Simulation summary

InAs (F-43m) with Hg on 6.25% of the In sites (1.1×10²¹ cm⁻³) (periodic array of neutral dopants, at the undoped r2SCAN+rVV10 lattice, no spin-orbit coupling) was studied in TASK on r2SCAN geometries (remark: not checked against measurements), where its change in VBM energy due to doping, with the host atom cores as reference equals 0.181 eV, its spectral weight retained by the valence band edge equals 94 %, its mercury character of the valence band edge equals 5.3 %, its ΔEC on doping (host-core aligned) equals 0.048 eV, its spectral weight PKm(k) of the conduction band edge state equals 100 % and its percentage contribution of mercury to the conduction band minimum (CBM) equals 3.5 %.
Within r2SCAN ΔSCF on r2SCAN+rVV10 geometries, a C atom (bonded to 3 H and O; one of 4 alike) of intact adsorbed Ge(OMe)4 on clean Cu(111) (adsorption density 1.14 nm⁻²) (remark: not checked against measurements; at best metastable, as a reacted form is lower) is found to have an initial-state part of the C 1s shift (relative to C bonded to 3 H and O in gaseous Ge(OMe)4, after adding the adsorbate-free surface's work function) of 0.38 eV.
An In atom (with a share of the trapped electrons; neighbours O at 2.12, 2.16 and 2.25 Å; nearest metal Zn at 2.80 Å; 1.58 Å from the defect) at an O vacancy with one H 2.2 Å away (charge -1; as H on metal; the missing O was bonded to 2 In and 1 Zn; the metals nearest to the vacant site are In at 1.6 Å, Zn at 1.7 Å, In at 2.4 Å, Ga at 3.3 Å and In at 3.5 Å) in amorphous In-Ga-Zn-O (In:Ga:Zn = 3:1:1) was studied in LAK ΔSCF on r2SCAN geometries (remark: not checked against measurements; a learned potential made the glass; it may ionize in a larger cell; metals trap two of the electrons, and in HSE06 such forms are almost never as stable as charge +1; without the cell's charged background, about 0.2 eV higher per unit of positive charge), where its core-electron binding energy shift ΔCEBE of In 3d from the In mean in the defect-free film equals -0.44 eV.
A Si atom (bonded to 1 H at 1.42 Å and 3 O at 1.61 to 1.66 Å; bonded to the added H; 1.1 Å into the amorphous SiO2 from the interface) at an O vacancy with added 2 H (charge 0; 0.3 Å into the amorphous SiO2 from the interface) in a stack of orthorhombic Hf0.5Zr0.5O2(100) on amorphous SiO2 was studied in HSE06 ΔSCF (remark: atoms' shifts narrowly missed their lab check; one small model of the interface; the alloy is an ordered stand-in; atoms move off their sites; the frozen core made Si's shifts 12% too large in test molecules), where its Si 2p BE shift vs. the same atom without the defect equals -0.45 eV.